At the r²SCAN level, NaHf2Al3C3Sb2 (P63/mmc) shows a bulk modulus B of 103 GPa.
According to r2SCAN+rVV10, Mg2MnN2 (C2/m) has a formation energy per atom of -0.80 eV/atom.
According to HSEsol, PbLa7GaAl7O24 (P1) has a formation energy per atom of -3.27 eV/atom.
According to r²SCAN, Zr4CoNi3Ge4 (P-43m) has a shear modulus μ of 82 GPa and an elastic modulus of 208 GPa.
At the r²SCAN level, HfTi2TaNbC5 (Cm) shows a decomposition energy ΔE_d (compound minus competing phases) of 24 meV/atom and a D(E_F) of 0.25 per eV per atom.
According to r2SCAN+rVV10, the (100) surface plane of ordered HgTe0.25S0.75 (Pmn21) has a surface formation energy of 0.25 J/m².
According to r²SCAN, Hf2PtN (Cmcm) has a mass density of 15.76 g/cm3, a decomposition energy ΔE_d (compound minus competing phases) of 118 meV/atom, an atomization energy per atom of 7.30 eV/atom and a D(E_F) of 0.60 per eV per atom.
According to r²SCAN, the (211) surface of NiGeTe (P213) (no spin) has a surface formation energy of 0.67 J/m².
At the r²SCAN level, AgSbTeO6 (P312) shows a magnetic moment per atom of 0.00 μB/atom.
According to r²SCAN, the (110) surface plane of Fe3Al2Si3 (P-4n2) (remark: perhaps lowered by a distortion) has a surface formation energy of 1.90 J/m².
At the r²SCAN level, Li6Sr2PbO6 (R-3) shows a formation energy per atom of -2.06 eV/atom.
At the r²SCAN level, the (110) surface plane of Cr5Ge3 (Cc) shows a surface formation energy of 1.32 J/m².
According to r2SCAN+rVV10, CaSnSe2 (I41/amd) has a volume of 26.6 Å³/atom.
According to HSE, Li2GdScNb20O32 (P1) has a calculated direct band gap of 1.10 eV.
At the r²SCAN level, Mn2Fe5OF2 (P2/m) shows a volume of 13.2 Å³/atom.
At the r²SCAN level, LiLaNi (Pnma) shows a volume of 20.5 Å³/atom.
According to r2SCAN+rVV10, Sr2CaNi4 (R-3m) has a formation energy per atom of 0.00 eV/atom.
At the r2SCAN+rVV10 level, GdCuHg10Se4S8 (P1) shows a volume of 26.2 Å³/atom.
According to r²SCAN, TiVO4 (C2/m) has a Wulff-averaged surface energy of 0.86 J/m², a Wulff area ratio A_{hkl}/A_total for the dominant form of 24 %, a flatness of the minimum-surface-energy crystal shape of 1.05, a Wulff shape elongation of 1.23, a degree of sphericity of the equilibrium crystal habit of 0.90 and an E_f of a 5 nm nanoparticle of -2.887 eV/atom.
At the r2SCAN+rVV10 level, the (100) surface plane of NiSi3 (P21/m) (spin-unpolarized) shows a surface formation energy of 1.23 J/m².
At the r²SCAN level, MoNi20Zn2B6 (Fm-3m) shows a volume of 9.8 Å³/atom.
At the r²SCAN level, KBa3Sr4Ir4Ta4O24 (P-42m) shows a calculated band gap E_g of 0.00 eV.
At the r2SCAN+rVV10 level, Mn3VS4 (R-3m) shows a magnetic moment per atom of 0.00 μB/atom.
According to r2SCAN+rVV10, K2AgAl13Te20 (P1) has a volume of 32.6 Å³/atom.
At the r2SCAN+rVV10 level, the (212) surface plane of TiZnGa2 (P4/mmm) shows a work function Φ of 4.33 eV.
According to r2SCAN+rVV10, MgGeTeO6 (P-31c) has a magnetic moment per atom of 0.00 μB/atom.
According to r2SCAN+rVV10, LiAcMo6Se6S2 (P1) has a magnetic moment per atom of 0.00 μB/atom.
As measured, C (diamond, Fd-3m) has a formation enthalpy of 1.88 kJ/mol (298 K). At the r2SCAN+D4 level, rhombohedral graphite (carbon) (R-3m) shows a formation energy per atom of 0.00 eV/atom.
At the HSE level, Rb2LiY4CuTa8O28 (C2) shows a calculated band gap E_g of 3.26 eV.
According to r2SCAN+rVV10, K12Hg2BiTe5 (R-3m) has a mass density of 3.42 g/cm3, a decomposition energy ΔE_d (compound minus competing phases) of 18 meV/atom and an atomization energy per atom of 2.36 eV/atom.
At the r²SCAN level, W4Si11N20 (P-3m1) shows a volume of 10.3 Å³/atom.
At the r²SCAN level, H_i in CrTi2N3 (P4/nmm) shows a binding energy of a single interstitial H atom of -2.23 eV, a V(host + one H atom) − V(host) of 4.2 Å³ and a change in the cell's net magnetic moment due to a single hydrogen interstitial of 0.29 μB.